First-principles data

crystal & symmetry & case & expt. & functional & remark & result \\
\hline
SnAg₃ & - & (0001)-cut slab, thickness ≈ 7 Å, Bi substituted for the outermost Sn & - & PBEsol+D3 & doubtful & near-Fermi-level density of states (DOS, window half-width ≈ 0.2 eV) 0.321 states/eV per atom \\
Rh₂Ta(010) surface & Cmmm & slab thickness = 11.9 Å & - & LDA & - & near-Fermi-level density of states (DOS, window half-width ≈ 0.2 eV) 0.591 states/eV per atom \\
CoIr₂Sc₃(010) surface & Cmmm & slab thickness = 6.7 Å & - & r2SCAN & - & near-Fermi-level density of states (DOS, window half-width ≈ 0.2 eV) 0.696 states/eV per atom; spin polarization around the Fermi energy -25.25 %; maximum spin magnetic moment on a single atom 1.562 μB \\
Ag₂Sr₂Ge & - & (010)-cut slab, about 12 Å thick, orientation given in the ordered crystal's axes, with gold in place of the outermost silver & - & r2SCAN & - & near-Fermi-level density of states (DOS, window half-width ≈ 0.2 eV) 0.417 states/eV per atom \\
TaHf₅C₆ & - & (010)-cut slab, approx. thickness: 15 Å, orientation: {110} (parent cubic basis), substitution: Ge for outermost C & - & r2SCAN & - & near-Fermi-level density of states (DOS, window half-width ≈ 0.2 eV) 0.290 states/eV per atom \\
Ca7Pd2Au2 & Imm2 & (010) surface, 22.9 Å film & - & HSE06 & - & near-Fermi-level density of states (DOS, window half-width ≈ 0.2 eV) 0.459 states/eV per atom \\
Cu₂RhBa(112̄0) surface & R3m & slab thickness = 8.6 Å & - & PBEsol & - & near-Fermi-level density of states (DOS, window half-width ≈ 0.2 eV) 0.536 states/eV per atom \\
Ni₃Mn & P6₃/mmc & - & Ni3Mn (phase not stated): ordered moment = 3.2 μB (for Mn, ordered alloy, approximate, neutron diffraction and magnetization) & HSE06 & - & near-Fermi-level density of states (DOS, window half-width ≈ 0.2 eV) 0.390 states/eV per atom; spin polarization around the Fermi energy -47.68 %; maximum spin magnetic moment on a single atom 3.958 μB \\
InNiPdY(110) surface & F4̄3m & slab thickness = 9.3 Å & - & HSEsol+SOC & - & near-Fermi-level density of states (DOS, window half-width ≈ 0.2 eV) 0.454 states/eV per atom \\
Hf2GaN & P63/mmc & (10-10) surface, 13.8 Å film & - & r2SCAN & - & near-Fermi-level density of states (DOS, window half-width ≈ 0.2 eV) 0.480 states/eV per atom \\
Mo₃Ta₂ & P4/mmm & - & - & HSE06 & - & near-Fermi-level density of states (DOS, window half-width ≈ 0.2 eV) 0.468 states/eV per atom \\
Cr(311) surface & Im3̄m & slab thickness = 11.5 Å & - & LDA & - & near-Fermi-level density of states (DOS, window half-width ≈ 0.2 eV) 0.870 states/eV per atom \\
Ca2Pt2Sn & Immm & (100) surface, 8.9 Å film & - & HSE06 & - & near-Fermi-level density of states (DOS, window half-width ≈ 0.2 eV) 0.463 states/eV per atom \\
RhIr₂Mg₆ & - & (0001)-cut slab, about 8 Å thick, orientation given in the ordered crystal's axes, with silver in place of the outermost magnesium & - & BLYP & - & near-Fermi-level density of states (DOS, window half-width ≈ 0.2 eV) 0.567 states/eV per atom \\
AgBa₂Si(112̄0) surface & R3m & slab thickness = 6.8 Å & - & HSE06 & - & near-Fermi-level density of states (DOS, window half-width ≈ 0.2 eV) 0.394 states/eV per atom \\
Sc6As5Se & C2/m & (010) surface, 11.5 Å film & - & HSE06 & - & near-Fermi-level density of states (DOS, window half-width ≈ 0.2 eV) 0.232 states/eV per atom \\
VW2GeSi5 & Fmm2 & - & - & PBEsol & - & near-Fermi-level density of states (DOS, window half-width ≈ 0.2 eV) 0.324 states/eV per atom \\
CuAgMg₄(100) surface & I422 & slab thickness = 6.5 Å & - & HSE06 & doubtful & near-Fermi-level density of states (DOS, window half-width ≈ 0.2 eV) 0.334 states/eV per atom \\
CuIrTi₄(110) surface & P4/mmm & slab thickness = 6.4 Å & - & r2SCAN+SOC & - & near-Fermi-level density of states (DOS, window half-width ≈ 0.2 eV) 1.198 states/eV per atom \\
Mo₂Zr₂C₃(112̄0) surface & R3m & slab thickness = 4.7 Å & - & PBEsol & - & near-Fermi-level density of states (DOS, window half-width ≈ 0.2 eV) 0.578 states/eV per atom \\
ZnAg₂La₃(110) surface & P4/mmm & slab thickness = 5.3 Å & - & r2SCAN & - & near-Fermi-level density of states (DOS, window half-width ≈ 0.2 eV) 1.397 states/eV per atom \\
RuGeSi(001) surface & P4/nmm & slab thickness = 16.1 Å & - & r2SCAN & - & near-Fermi-level density of states (DOS, window half-width ≈ 0.2 eV) 0.381 states/eV per atom \\
Ga₂InTe₄ & I4̄2m & - & - & vdW-DF3-opt1 & - & near-Fermi-level density of states (DOS, window half-width ≈ 0.2 eV) 0.360 states/eV per atom \\
Rh₃Y₂Mg(101̄0) surface & P3̄m1 & slab thickness = 4.0 Å & - & r2SCAN & doubtful & near-Fermi-level density of states (DOS, window half-width ≈ 0.2 eV) 0.508 states/eV per atom \\
SnAg₄Sb & P4/mmm & - & - & HSE06 & - & near-Fermi-level density of states (DOS, window half-width ≈ 0.2 eV) 0.305 states/eV per atom \\
V₂TiC(010) surface & Cmcm & slab thickness = 4.3 Å & - & PBEsol & - & near-Fermi-level density of states (DOS, window half-width ≈ 0.2 eV) 1.197 states/eV per atom \\
Zn₅CuHf₆(001) surface & Immm & slab thickness = 13.8 Å & - & PBEsol & - & near-Fermi-level density of states (DOS, window half-width ≈ 0.2 eV) 0.839 states/eV per atom \\
Ag2In & Cmcm & (001) surface, 12.0 Å film & - & LDA & - & near-Fermi-level density of states (DOS, window half-width ≈ 0.2 eV) 0.295 states/eV per atom \\
AlCu₃Ag₄ & R3m & - & - & PBEsol & - & near-Fermi-level density of states (DOS, window half-width ≈ 0.2 eV) 0.290 states/eV per atom; Voigt–Reuss–Hill shear modulus 42.20 GPa; Hill-averaged Young's modulus 114.1 GPa; second-order elastic constant C11 196.1 GPa; second-order elastic constant C12 100.4 GPa; second-order elastic constant C13 87.55 GPa \\
ZnCuPd₃(110) surface & Cmcm & slab thickness = 7.9 Å & - & vdW-DF-cx & doubtful & near-Fermi-level density of states (DOS, window half-width ≈ 0.2 eV) 0.529 states/eV per atom \\
La5Cu4Zn & P4/mmm & (110) surface, 5.1 Å film & - & r2SCAN & - & near-Fermi-level density of states (DOS, window half-width ≈ 0.2 eV) 1.188 states/eV per atom \\
Ru₅Hf₄Y(110) surface & P4/mmm & slab thickness = 6.9 Å & - & LDA & - & near-Fermi-level density of states (DOS, window half-width ≈ 0.2 eV) 0.936 states/eV per atom \\